DFT results

CCSD(T)//ωB97X-D3(BJ) gives the gas-phase dissociative ionization e⁻ + SeEtCl → SeCl + C2H5⁺ + 2 e⁻ (remark: not checked against measurements) a thermochemical threshold energy at 0 K of 10.70 eV.